Calculated properties

Crystal & Case & Functional & Cr-C distance (min.) [Å] & d(Cr–N) [Å] \\
\hline
gaseous Cr(CO)5(NH3)⁻ & doublet, in loosely held pieces, anion of: amminepentacarbonylchromium & ωB97X-D3(BJ) & 1.815 & 3.546 \\